First-principles data

Calculations on the (100) surface of C17H9Cl2NO3Pb (P-1) (ending in H over Cl, from the bulk band edges) with HSE06 hybrid DFT yield an E_vac − E_CBM of 4.27 eV. Calculations on an oxygen divacancy (VO–VO) in cubic yttrium oxide with HSE06 hybrid DFT (remark: at or just beyond a band edge in HSE06) yield a (1−/3−) level relative to the valence band maximum of 5.68 eV and a (1−/3−) level's depth below the conduction band minimum of -0.02 eV. With r²SCAN+rVV10, we obtain for the C9H10CeNO12(100) surface (No. 2) (H-terminated, with O (out of HO), H (out of HO) and 2 O beneath) a surface energy γ of 0.27 J/m^2. With r²SCAN with HSE06 band edges, we obtain for a H interstitial (H(i)) in wurtz-stannite AgCd2GaS4 (growth conditions most conducive to defect formation) a formation energy ΔEf with the Fermi level at the center of the bandgap of 1.13 eV.